Simulation summary

crystal & space group & case & functional & remark & result \\
\hline
4H-SiC (P63mc) with P on 6.25% of the Si sites (3.0×10²¹ cm⁻³) & - & periodic array of neutral dopants, site beside 4 C (quasi-cubic), at the undoped r2SCAN lattice, site symmetry 3m, no spin-orbit coupling & HSE06 on r2SCAN geometries & this method missed its lab check; another form is close in energy, and other methods may prefer it; the Fermi level is uncertain & Fermi level relative to the valence band maximum 3.456 eV \\
CH3CH2I on the (110) surface of tungsten & - & - & optB88-vdW//rev-vdW-DF2 & the same calculation in rev-vdW-DF2 missed its lab check & ΔE_ads (negative for stable adsorption) -1.32 eV; formation energy relative to CH4(g), HI(g) and H2(g) -0.12 eV \\
gaseous MoF3Cl2 & - & name: dichlorotrifluoromolybdenum & ωB97X-D3(BJ) & - & largest chlorine–molybdenum–fluorine bond angle 177 degrees; smallest fluorine–molybdenum–fluorine angle 88 degrees; maximum F–Mo–F valence angle 133 degrees \\
pristine Mo(110) surface & - & reaction ZnEt* → Zn* + Et* (further dissociation; following ZnEt2 → ZnEt* + Et*; the grafted Zn is bonded to three Mo of the surface), A = 1.12 nm² per surface cell & rev-vdW-DF2//r2SCAN+rVV10 & not checked against measurements & net energy change on reaction, ΔE -0.48 eV; ΔE_rxn, product at the best site found -0.62 eV \\
Zn-Ti co-doped h-BN-like GaN (12.5% Zn, 12.5% Ti of cation sites), constrained to be planar & - & zero stress, one Ga36Zn6Ti6N48 special quasirandom structure (SQS) & PBEsol & not checked against measurements & total energy relative to the wurtzite structure 311.3 meV per formula unit \\
gaseous La(SH)2⁺ & - & singlet, cation of: bis(sulfanyl)lanthanum & ωB97X-D3(BJ) & - & distance from central La to ligand S 2.577 Å; angle between two La–S bonds 109 degrees \\
bulk HfF4 & C2/c & etch reaction HfF4(s) + 3 CH3COOH(g) → HfF(CH3COO)3(g) + 3 HF(g) & r2SCAN+rVV10 & - & overall reaction energy per atom removed 2.82 eV \\
the reaction N2* → 2 N* on Ni/Si-terminated NiSi(010) (axes b < a < c) & - & - & rev-vdW-DF2 & not checked against measurements & ΔE_rxn (species adsorbed separately) -1.74 eV \\
oxidation of the Ge–Si bond in the SiGe cluster model Ge(SiH3)(OH)2-SiH3 by H2O2 in aqueous solution & - & 3 further explicit waters, etchant at 1 mol/L, a second alternative to the lowest path found, multistep oxidation & DLPNO-CCSD(T)/CBS//B3LYP-D4 plus ωB97M-V/SMD solvation & this method missed its lab check; ωB97M-V's barriers for Ge and SiGe are far above those from measured etch rates & maximum Gibbs energy rise from the reactants or any minimum to a later transition state at 25 °C 98.0 kJ/mol \\
wurtzite-structure AlN containing 12.5 at.% calcium and 12.5 at.% titanium relative to total cations & - & zero stress, one Al36Ca6Ti6N48 special quasirandom structure (SQS) & r2SCAN+rVV10 & - & mass density 3.314 g/cm3; effective polar phonon frequency perpendicular to c 596 cm^-1; effective polar phonon frequency along c 535 cm^-1 \\
gaseous MoF2⁻ & - & sextet, anion of: molybdenum difluoride & PBE0-D3(BJ)//ωB97X-D3(BJ) & a ground state's spin is unsure & electronic energy difference E(quartet) − E(sextet) 0.49 eV \\
host O atom near the interface of a-HfO2 on a-In3GaZn2O8 & - & 1.2 Å into the amorphous HfO2 from interface 2, total charge +1, reaction: O-H → H on another O, sought towards the channel's middle & r2SCAN & one path at one site in one model; only H's modes are counted; not checked against measurements & zero-point energy correction to the forward activation energy, with hydrogen -0.144 eV; zero-point energy contribution to the forward reaction barrier for deuterium -0.102 eV; zero-point correction to the reverse barrier with hydrogen -0.134 eV; zero-point vibrational energy correction to the reverse activation barrier, deuterium isotope -0.095 eV; zero-point vibrational energy (ZPVE) correction to the energy of reaction, with H -0.010 eV; ZPE(final state) − ZPE(initial state), D isotope -0.007 eV \\
otherwise H-passivated (110) surface of Si & - & band of the bend of SiH bonded to three Si (2 modes per cell) at the reacting site after the step GeH4(g) → GeH3* + H* (at two bonded surface atoms (bare Si and bare Si)), in-plane cell area of 1.3 nm² & PBEsol & the product may have lower forms & intensity-weighted average harmonic wavenumber 594 cm^-1 \\
α-cristobalite SiO2(101) with 4.9 F per nm² & - & band of the Si-F stretch of F bonded to Si (mixed with the motion of the slab's own bonds; 8 modes per cell), in-plane cell area of 1.6 nm² & rev-vdW-DF2 & not checked against measurements & out-of-plane IR intensity per cell 540 km/mol \\
wurtzite ZnO with Ca on 50% of the cation sites & - & stress-free, one quasi-random Zn24Ca24O48 cell, uniform polarization reversal through the layered hexagonal structure & LDA & not checked against measurements & ferroelectric switching barrier 19.8 meV per formula unit; E_reversed − E_initial (dopants fixed in place) 2.3 meV per formula unit; Ps along c (ΔP/2) 36.0 μC/cm² \\
Nb & Im-3m & Ge on Nb's site & r2SCAN & - & relaxation volume in a 216-site supercell -3.9 Å3; separation between the defect atom and its nearest Nb neighbour 2.86 Å; net atomic charge of the Ge defect atom from Bader analysis -1.14 e \\